First-principles data

According to r²SCAN, ordered MgCuGe0.5Si0.5 in P4/nmm has a ΔH_f of -0.18 eV/atom.
At the r²SCAN level, PRhSr in P6_3/mmc shows a ΔH_f of -1.03 eV/atom.
According to r²SCAN, CsInF4 in P4/mmm has a ΔH_f of -2.92 eV/atom.
At the r²SCAN level, F4FeITl2 in P4/mmm shows a ΔH_f of -1.99 eV/atom.